The (010) surface plane of monoclinic InGa2AlP4 (space group Cm, no. 8) (7.8 Å thick layer) was studied in DFT-PBEsol, where its electron affinity equals 3.88 eV.
The (010) surface plane of monoclinic Cs2AuCuO2 (space group C2/m, no. 12) (8.7 Å thick layer) was studied in DFT-r2SCAN, where its electron affinity equals 1.38 eV.
A sheet of Bi2Sb4Te9 was studied in DFT-r2SCAN, where its electron affinity equals 4.33 eV.
Within rVV10, a freestanding sheet of BiSbSeTe2 is found to have an electron affinity of 4.50 eV.